| Formula | Case | Theory | Remark | Alloy formation energy referenced to the corresponding HfSe<sub>2</sub> and HfS<sub>2</sub> sheets [meV per atom] |
|---|---|---|---|---|
| Hf<sub>3</sub>SeS<sub>5</sub> | 2D form | GGA-PBEsol | doubtful: the cell and its end members may not have kept one structure | -0.242 |
| ordered HfSe<sub>0.25</sub>S<sub>1.75</sub> | 2D form | GGA-PBEsol | doubtful: the cell and its end members may not have kept one structure | -0.126 |